First-principles data

According to DFT-LDA, an SnS-type monolayer of GeS (at -1% biaxial strain, in a form with no polar shift, on the polar form's lattice) (remark: not checked against measurements) has an energy difference ΔE relative to the polar phase of 62.98 meV per 4-atom cell.

According to DFT (PBEsol), SnS-structured SnS in the monolayer limit (biaxial strain ε = -2%, zero polar displacement, lattice fixed to that of the polar phase) (remark: not checked against measurements; it has no polar well) has an energy difference ΔE relative to the polar phase of 0.00 meV per 4-atom cell.

According to r2SCAN meta-GGA, monolayer GeSe in the SnS structure (biaxial strain ε = +4%, zero polar displacement, lattice fixed to that of the polar phase) (remark: not checked against measurements) has an energy difference ΔE relative to the polar phase of 927.83 meV per 4-atom cell.